interstitial H near the SiO2/Al0.25Ga0.75N interfaces on both polar faces, 0.0 Å into the amorphous SiO2 from interface 2, the N face, (000-1), of Al0.25Ga0.75N against SiO2, bonded to 1 O at charge +1, bonded to 1 N at charge -1 by HSE (remark: one site in one model; the H stays a proton, with its electrons on the stack's own atoms; its depth differs with its charge; this method missed its lab check) → U_eff = E(q+1) + E(q−1) − 2E(q) at q = 0 -0.19 eV
C (Fd-3m), Mg on C's site next to Sn on C's site, charge +2, spin 1, about C3v symmetry, nucleus: C with 3 C at 1.49 to 1.62 Å, 1 Mg at 1.87 Å and 1 Sn at 2.29 Å, 3.1 Å from the atom with the most spin, mean of 3 alike by HSE (remark: probably depends on the cell's size) → smallest-magnitude principal component of the carbon-13 HFC tensor 10.8 MHz, ¹³C hyperfine tensor eigenvalue with the second-largest absolute value 10.9 MHz, largest-magnitude principal component of the carbon-13 HFC tensor 41.3 MHz, core-polarization contribution to the ¹³C isotropic hyperfine coupling constant -12.0 MHz
low-cristobalite SiO2(101) (single-silanol coverage: 4.9 nm⁻²), band of the O-H stretch of hydrogen-bonded OH bonded to Si (the higher in wavenumber of 2 such; one mode per cell) at the reacting site after the step O-SiMe3* + SiH(NMe2)3 → O-SiH(NMe2)2* + SiMe3(NMe2) (earlier: SiMe3(NMe2) binds at O-H and loses NMe2 as HNMe2), cell area 1.6 nm² by r2SCAN+rVV10 (remark: the product may have lower forms) → mean bond distance of the stretching bonds 0.976 Å, Cartesian interatomic force constant along the bond 43.8 eV/Å², hydrogen-bonding distance r(H···O) 2.05 Å
reaction Rh(acac)(cod)* → Rh(cyclo[CCH2CH2CHCHCH2CH2CH])(acac)* + H* on Rh(211) precovered with 5.6 Al per nm², 1.78 nm² cell, acac: acetylacetonate, cod: 1,5-cyclooctadiene by rev-vdW-DF2 (remark: this method missed its lab check on clean surfaces' barriers; the clean surface was searched harder than the layer) → E_TS(covered) − E_TS(clean), both relative to the gas phase 0.69 eV
cubic Y2O3, H-Hf pair (H_i–Hf_Y), charge -1, spin 1/2, on the Y site with 6 O at a mean 2.28 Å, about C1 symmetry, nucleus: Hf with 6 O at 2.06 to 2.14 Å, part of the defect, 3.52 Å from the atom with the most spin by r2SCAN on HSE06 geometries → spin density integrated over the atom's Voronoi cell 0.004 electrons
WSe2 (monolayer), one impact of a neutral 25 eV Ar atom, incident along the normal, aimed at a point 0.1 Å from the highest W atom, on a line that passes 1.84 Å from Se at the top and 1.87 Å from Se at the top, slab at 0 K, at the moment of the greatest force on the projectile by r2SCAN+rVV10 on r2SCAN geometries (remark: not checked against measurements; one trajectory, not a mean) → system potential energy measured from that of the unperturbed target and the free projectile 17.00 eV
diamond cubic Si (Fd-3m, cubic), Ir on a lattice site (IrSi), spin state with total moment 0 μB for defect charge +1 and 1 μB for defect charge 0 by DD-r2SCAN → mass-weighted structural difference ΔQ = (Σ m_i ΔR_i²)^½ between charge states +1 and 0 2.10 amu^½ Å, maximum displacement of any atom between the q = +1 and q = 0 geometries 0.12 Å
O vacancy decorated with 2 H atoms in the interfacial region of amorphous HfO2 on monolayer WS2, distance from interface 1 into the amorphous HfO2: 1.1 Å by HISS (remark: one site in one model; the passivant doesn't stay bonded at the defect; the defect moves or rebonds away from this site; the same calculation in HSE06 missed its lab check) → (+4/+2) charge transition level above the VBM of monolayer WS2 1.71 eV
4H-SiC, substitutional Ca on the C site (CaC), 4H crystal, +2 charged defect, Ca relaxes away from the C h-site by r2SCAN + T-matrix (remark: not checked against measurements; the defect's scattering is probably a little low; a charged defect's resonance can depend on the cell's size; rough, as its electronic state depends on the k-points) → lowest resonance frequency in phonon scattering from the phase shifts, including broad resonances 4.0 THz
wurtzite AlN (P63mc), Ge on Al's site next to Zr on Al's site, charge 0 by r²SCAN (remark: such values missed their lab check) → initial-state N 1s core-level binding energy shift relative to the pristine crystal for an atom 2.0 Å from the defect center -1.17 eV, initial-state N 1s core-level binding energy shift relative to the pristine crystal for an atom 2.2 Å from the defect center 0.29 eV, initial-state N 1s core-level binding-energy shift relative to the perfect crystal, averaged over 2 atoms 2.6 Å from the defect center 0.28 eV, initial-state N 1s core-level binding-energy shift relative to the perfect crystal, averaged over 2 atoms 3.0 Å from the defect center 0.59 eV, initial-state N 1s core-level binding energy shift relative to the pristine crystal for an atom 3.3 Å from the defect center 0.28 eV, initial-state N 1s core-level binding energy shift relative to the pristine crystal for an atom 3.4 Å from the defect center -0.14 eV
H2(ads) on H-precovered Ru(10-15) with an H areal density of 14.8 × 10^14 cm⁻², surface cell area 1.35 nm² by rev-vdW-DF2 (remark: an adsorbed state may be short-lived; it may split as it lands; the layer has a lower arrangement that the search missed) → smallest bond length between H of the adsorbate and Ru of the surface 1.76 Å, length of the H–H bond in the adsorbed state 0.89 Å
amorphous In-Ga-Zn-O (In:Ga:Zn = 2:3:1), In atom (neighbours O at 2.00, 2.04, 2.08 and 2.12 Å; nearest metal Zn at 2.93 Å; 2.39 Å from the defect) at an O vacancy (charge +2; the missing O was bonded to 3 In and 1 Ga; nearest metals In at 2.4 Å, In at 2.4 Å, In at 2.5 Å, Ga at 2.6 Å and Ga at 2.6 Å) by LAK on r2SCAN geometries (remark: such values missed their lab check, which had only other elements; a learned potential made the glass; includes a lasting rearrangement of the glass) → C_Q (e²qQ/h) of ¹¹⁵In 193 MHz, quadrupole asymmetry parameter η 0.56
amorphous In-Zn mixed oxide with a molar In-to-Zn ratio of 2:1, O atom (of a hydroxyl; neighbours In at 2.19 Å (which has 6 O), In at 2.23 Å (5 O), In at 2.23 Å (5 O); H at 0.986 Å; 0.99 Å from the defect) at interstitial H (charge +1; as a hydroxyl; nearest metals Zn at 2.3 Å, In at 2.6 Å, In at 2.7 Å, In at 2.7 Å and In at 2.8 Å), broadening = 1 eV, energy calibrated to expt. ZnO peak by LAK with a full core hole on r2SCAN geometries (remark: not checked against measurements; a learned potential made the glass; the structure isn't a minimum in HSE06) → X-ray absorption cross-section σ at O K-edge peak 1 of 4 0.75 Mb, peak absorption cross section at the oxygen K edge (2nd peak out of 4) 1.11 Mb, σ_peak (O K-edge XAS, peak 3 of 4) 1.09 Mb, cross section at the 4th of 4 maxima in the O K-edge XANES 0.41 Mb
monoclinic ZrO2 (P21/c, monoclinic), Ge-Ga pair (GeZr–GaZr), q = 0, S = 1/2, approximately C1 symmetry by PBEsol on HSE06 geometries (remark: a lower, rearranged state exists) → sum of Ga atomic spin populations -0.01 electrons, sum of Ge atomic spin populations -0.01 electrons, sum of O atomic spin populations 1.01 electrons, sum of Zr atomic spin populations 0.00 electrons
peroxyacetic acid/HF oxidation of the Si-H bond in the SiGe cluster model SiH(GeH3)2-H, in water, one-step oxidation mechanism, with 3 additional explicit waters, etchant as a preformed complex at 1 M by r2SCAN-D4/SMD//B3LYP-D4 (remark: this method missed its lab check) → Gibbs free energy of activation ΔG‡ at 25 °C for the greatest climb from the reactants or any previously reached minimum 87.7 kJ/mol, log10 of the Eyring rate constant per bond (s⁻¹) at 25 °C and 1 M preassociated etchant -2.6
V(N(CH3)2)4(g) + HCOOH(g) → V(N(CH3)2)3(HCOO)(g) + HN(CH3)2(g) by transition-state theory with Eckart tunneling on PBE0-D3(BJ)//ωB97X-D3(BJ) (remark: the same calculation in ωB97M-V missed its lab check on rates; overstated, as the saddle lies below the reactants) → base-10 logarithm of the limiting high-pressure rate constant k_∞ in cm³ molecule⁻¹ s⁻¹ at 100 °C -11.5, base-10 logarithm of the limiting high-pressure rate constant k_∞ in cm³ molecule⁻¹ s⁻¹ at 200 °C -12.3, base-10 logarithm of the limiting high-pressure rate constant k_∞ in cm³ molecule⁻¹ s⁻¹ at 300 °C -12.8, base-10 logarithm of the limiting high-pressure rate constant k_∞ in cm³ molecule⁻¹ s⁻¹ at 400 °C -13.1
first transition state in aqueous cleavage of the Si-N bond of Si(NHSiH3)(OH)2-NHSiH3 (cluster model of silicon nitride) by HF with H3PO4, 3 further explicit waters, etchant at 1 mol/L, its parts already together, associative path; at this point: Si-F forms and H transfer by ωB97M-V/SMD//B3LYP-D4 → Wiberg bond index of the Si–N bond to the leaving group 0.54, charge of the central Si in Knizia's intrinsic atomic orbital scheme 1.84 e, IAO partial charge of the leaving nitrogen atom -0.96 e, Wiberg index for the partially formed Si-F bond 0.13
a vacancy of O at the 180° domain wall on (010) in polar orthorhombic (Pca21) HfO2, with the tetragonal pattern kept and the polar layers in register, at +1% biaxial strain across the polar axis, charge 0, defect at (0.25, 0.75, 0.25) of the non-polar parent's cell, 3-fold O site, one defect per 53 Å² of wall by r2SCAN on r2SCAN+rVV10 geometries (remark: not checked against measurements) → defect–domain-wall binding energy (positive = attractive) 0.072 eV, unsigned energy difference of the defect between the two domains 0.000 eV
reaction Ni(dmap)2* → Ni(dmap)* + dmap* on Al-terminated NiAl(100), dmap: 1-dimethylamino-2-propoxide by optB88-vdW//rev-vdW-DF2 (remark: the same calculation in rev-vdW-DF2 missed its lab check; a bond is so stretched that an adsorbate may be little more than its pieces) → intrinsic activation energy of the surface step, from the adsorbed reactant 0.17 eV
low-density amorphous structure of InGaZnO4 at 5.24 grams per cubic centimetre, O atom (of a hydroxyl; neighbours Zn at 2.11 Å (which has 4 O), In at 2.28 Å (6 O), In at 2.37 Å (6 O); H at 0.975 Å; 0.97 Å from the defect) at interstitial H (charge +1; as a hydroxyl; nearest metals Zn at 2.5 Å, Zn at 2.5 Å, In at 2.8 Å, In at 2.8 Å and Ga at 2.9 Å), broadening = 1 eV, energy calibrated to expt. ZnO peak by LAK with a full core hole on r2SCAN geometries (remark: not checked against measurements; a learned potential made the glass; includes a lasting rearrangement of the glass) → X-ray absorption cross-section σ at O K-edge peak 1 of 2 1.33 Mb, peak absorption cross section at the oxygen K edge (2nd peak out of 2) 0.88 Mb
polar orthorhombic (Pca21) Hf0.5Zr0.5O2 with La on 12.5% of the cation sites and compensating vacancies on 3.12% of the O sites, film orientation (111), biaxial strain +2%, one Hf14Zr14La4O62 SQS, switching path: uniform, via Pbcm, oxygen through the cation planes by r2SCAN+rVV10 (remark: not checked against measurements; the polar phase is strongly distorted; includes an atom's hop to another site) → activation barrier for ferroelectric switching 182.2 meV per formula unit, energy difference between the reversed and initial states at fixed dopant positions 36.1 meV per formula unit, c-axis spontaneous polarization, half the polarization change on switching 78.0 μC/cm2, P_s (⊥ film plane) 44.1 μC/cm2
the reaction Co(acac)2(g) → Co(s) + 9/2 C(s) + 2 CO2(g) + 7/2 CH4(g), acac: acetylacetonate by RPBE//rev-vdW-DF2 (remark: this method missed its lab check, putting depositions too far uphill) → reaction energy without zero-point or thermal corrections -3.25 eV, Gibbs free energy of reaction at 200 °C and 1 bar partial pressure of each gas -6.33 eV, Gibbs free energy of reaction at 300 °C and 1 bar partial pressure of each gas -6.91 eV, Gibbs free energy of reaction at 400 °C and 1 bar partial pressure of each gas -7.47 eV
amorphous In-Ga-Zn oxide (In:Ga:Zn = 3:1:1), Ga atom (bonded to 4 O; 3.20 Å from the defect) at an O vacancy with one H 2.9 Å away (charge -1; as H on metal; the missing O was bonded to 2 In, 1 Ga and 1 Zn; the metals nearest to the vacant site are Ga at 1.4 Å, In at 2.0 Å, In at 2.2 Å, Zn at 2.4 Å and Ga at 3.2 Å) by LAK on r2SCAN geometries (remark: such values missed their lab check; a learned potential made the glass; the structure isn't a minimum in HSE06; it may ionize in a larger cell; metals trap two of the electrons, and in HSE06 such forms are almost never as stable as charge +1) → ⁷¹Ga C_Q -13.2 MHz
SiH2(CH3)2* dissociation to SiH(CH3)2* + H* at the (111) surface of nickel by r2SCAN+rVV10//rev-vdW-DF2 (remark: not checked against measurements) → reaction energy relative to isolated adsorbed species, without coadsorbate interactions -1.88 eV